Q: What does optB88-vdW//rev-vdW-DF2 give for Si₃H₈* dissociation to SiH₃SiHSiH₃* + H* on the (111) face of Si-terminated CoSi₂ carrying 3.6 CO per nm² (periodic surface cell of 1.12 square nanometres) (remark: not checked against measurements; an adsorbed state may be short-lived)?
A: The energy of reaction with all species adsorbed separately is -0.51 eV.